{"compound": "baddeleyite (ZrO2)", "system": "B_Zr, q = -1, off-site relaxation to a geometry resembling B_i + neighboring vacancy", "method": "DFT-PBEsol", "interatomic distance between B and the closest of the oxygen atoms neighboring it or its unrelaxed position [Å]": 1.37, "longitudinal spring constant between boron and its nearest oxygen atom among the neighbors of its relaxed and initial positions [eV/Å²]": 24.9, "d(B–O) for the 2nd closest O neighboring B or its starting site [Å]": 1.38, "k_stretch(B–O) for the 2nd nearest O neighbouring B or its starting site [eV/Å²]": 22.4, "B–O distance for the 3rd nearest O atom among the neighbors of B and of its initial site [Å]": 1.41, "stretching constant k(B–O) for the 3rd nearest O among atoms neighboring B or its starting site [eV/Å²]": 19.3}
{"compound": "rutile SnO2", "space_group": "P42/mnm", "system": "B on Sn's site, charge -1, B relaxed off the site, like an interstitial beside a vacancy", "method": "DFT-PBEsol", "d(B–O) for the 6th closest O atom among the neighbours of B and of its initial site [Å]": 2.98, "longitudinal spring constant between boron and its 6th nearest oxygen atom among the neighbors of its relaxed and initial positions [eV/Å²]": -0.7}
{"compound": "MgO", "space_group": "Fm-3m", "system": "B on O's site, charge +3, B relaxed off the site, like an interstitial beside a vacancy", "method": "DFT-HSE06", "d(B–O) for the 3 closest O neighboring B or its starting site [Å]": 1.51, "B–O bond-stretching force constant k (3 closest O among the neighbours of B and of its original site) [eV/Å²]": 9.4, "d(B–Mg) for the 3 closest Mg neighboring B or its starting site [Å]": 2.13, "B–Mg bond-stretching force constant k (3 closest Mg among the neighbours of B and of its original site) [eV/Å²]": 8.7, "d(B–Mg) for the 4th closest Mg atom among the neighbours of B and of its initial site [Å]": 2.15, "longitudinal spring constant between boron and its 4th nearest magnesium atom among the neighbors of its relaxed and initial positions [eV/Å²]": 8.5}
{"compound": "monoclinic HfO2", "space_group": "P21/c", "system": "B on Hf's site, charge -1, B relaxed off the site, like an interstitial beside a vacancy", "method": "DFT-HSE06", "interatomic distance between B and the closest of the oxygen atoms neighboring it or its unrelaxed position [Å]": 1.36, "longitudinal spring constant between boron and its nearest oxygen atom among the neighbors of its relaxed and initial positions [eV/Å²]": 26.6, "d(B–O) for the 2nd closest O neighboring B or its starting site [Å]": 1.37, "k_stretch(B–O) for the 2nd nearest O neighbouring B or its starting site [eV/Å²]": 23.9, "B–O distance for the 3rd nearest O atom among the neighbors of B and of its initial site [Å]": 1.40, "stretching constant k(B–O) for the 3rd nearest O among atoms neighboring B or its starting site [eV/Å²]": 20.4}